First-principles data

formula, symmetry, system, method, remark, surface energy [J m-2]
MnCuGa (11-20), P-6m2, d_slab = 4.1 Å, PBEsol, -, 1.6
Hf2Se3 (010), C2/c, d_slab = 5.6 Å, PBEsol, -, 0.8
Cd5S3Te2 (11-20), R3m, d_slab = 8.6 Å, LDA, doubtful: it includes the strain energy of another functional's geometry, 0.3
Mg4CuO5 (110), I4/mmm, d_slab = 6.3 Å, SevenNet-0 (machine-learned potential), -, 0.8
HfZr2Co3 (10-10), P-3m1, d_slab = 11.5 Å, SevenNet-l3i5 (machine-learned potential), -, 1.4
Li9BiSb2 (001), Immm, d_slab = 13.9 Å, LDA, doubtful: it includes the strain energy of another functional's geometry, 0.6
Au2AgSn4 (10-11), R-3m, d_slab = 11.6 Å, r2SCAN-L, doubtful: it includes the strain energy of another functional's geometry, 0.4
MoCr3Rh4 (100), I4/mmm, d_slab = 3.7 Å, PBEsol, not the ground state, 3.1
Au3Sn2Sb2 (110), C2/m, d_slab = 4.0 Å, vdW-DF3-opt1, doubtful: it includes the strain energy of another functional's geometry, 0.6
Ca2MgIn6 (10-10), P-3m1, d_slab = 11.1 Å, r2SCAN+SOC, doubtful: it includes the strain energy of another functional's geometry, 0.5
Sc2BiSbO8, Cmmm, "(100) surface, 10.0 Å film", LDA, doubtful: it includes the strain energy of another functional's geometry, 1.8
MnCoNi2 (100), I4/mmm, d_slab = 3.5 Å, HSE06, doubtful: it includes the strain energy of another functional's geometry, 1.4
MgCd4S5 (100), I-4m2, d_slab = 6.2 Å, HSE06, -, 0.5
HfAg3, P4/nmm, "(100) surface, 9.6 Å film", r2SCAN+rVV10+SOC, doubtful: it includes the strain energy of another functional's geometry, 1.7
SrCu3 (11-20), R-3m, d_slab = 8.3 Å, r2SCAN, -, 1.0
Pt7Ag4 (100), C2/m, d_slab = 8.9 Å, r2SCAN, -, 1.4